Simulation summary

InSnSb (F-43m) / DFT-r2SCAN / volume: 32.3 Å³/atom
rhombohedral double perovskite Ba2BiSbO6 / LAK (remark: doubtful: it includes the strain energy of another functional's geometry) / energy of mixing from BaBiO3 and BaSbO3 in the R-3 structure: -166.4 meV/atom
Sc3PtGa3Si2 (P-62m) / r²SCAN-L / energy of formation: -0.75 eV/atom
RbGeH3 (P21/m) / N12 / hole mass (harmonic mean over directions): 1.048 m_e / shear modulus (Hill average): 7.01 GPa / Young's modulus (Hill average): 16.86 GPa / highest zone-centre vibration of the computed cell: 1790 cm⁻¹ / Poisson's ratio (Hill average): 0.203 / longitudinal speed of sound in a polycrystal: 2.583 km/s
Y4Ti4SiGe3 (I4mm) / vdW-DF3-opt1 / calculated band gap: 0.00 eV
TaNb2Co2Mo (Cmmm) / PBEsol+SOC / density of states within about 0.2 eV of the Fermi level: 0.926 states/eV per atom
IrRh3 (Cmmm) / vdW-DF3-opt2 / volume: 13.9 Å³/atom
NaSnI3 (Cmc21) / rVV10 / lowest optical phonon at the zone centre (negative if imaginary): 24.36 cm⁻¹
Be2TeS (P2/m) / HSE06+D3 / mean distance from Te to its 4 nearest neighbours: 2.440 Å / mean distance from S to its 4 nearest neighbours: 2.124 Å
CsLaPbF6 (P3) / r²SCAN+rVV10 / energy of formation: -3.54 eV/atom
GaAlN2 (P4/mmm), at a pressure of 12 GPa / DFT-HSE06 / lowest optical phonon at the zone centre (negative if imaginary): 249.7 cm⁻¹
2H-MoTe2 / PBEsol+DMFT / largest lasting moment of a d shell in the paramagnet: 0.054 μB / largest instantaneous moment of a d shell: 1.785 μB
Hf2TaSi6 (C222) / DFT-r2SCAN / density: 8.465 g/cm³ / mean distance to the nearest neighbour: 2.619 Å / lattice constant a: 4.859 Å / lattice constant b: 8.472 Å / lattice constant c: 6.733 Å / mean distance from the Ta site to its 10 nearest neighbours: 2.747 Å
Ga6Se5S (P3m1), uniaxial [1-100] strain of +0.8% / DFT-r2SCAN / calculated smallest direct gap: 1.401 eV
Ba2SrNa (P4mm) / DFT-HSE06 / calculated band gap: 0.00 eV
CsKPbF6 (P3m1) / vdW-DF3-opt2 / mean electron mass: 0.92 m_e